DFT results

Within DFT-r2SCAN, a Zn atom (bonded to 4 O; 2.67 Å from the defect) at interstitial H (charge -1; as H on metal; nearest metals Ga at 1.7 Å, Zn at 1.7 Å, Zn at 2.7 Å, Ga at 3.3 Å and Ga at 3.3 Å) in amorphous form of InGaZnO₄ (remark: such values missed their lab check; a learned potential made the glass; usually not the lowest form at this charge; includes a lasting rearrangement of the glass) is found to have a C_Q (e²qQ/h) of ⁶⁷Zn of -19.8 MHz and an EFG asymmetry parameter η of 0.76.

Within HSE06 on r2SCAN geometries, a Zn atom (bonded to 4 O; to 5 O without the defect; 3.84 Å from the defect) at an O vacancy (charge +2; the missing O was bonded to 2 In and 2 Zn; nearest metals Zn at 1.7 Å, In at 2.2 Å, In at 2.3 Å, Zn at 2.9 Å and Zn at 3.2 Å) in a-InZnO (In:Zn = 1:2) (remark: such values missed their lab check; a learned potential made the glass) is found to have a C_Q (e²qQ/h) of ⁶⁷Zn of 25.6 MHz.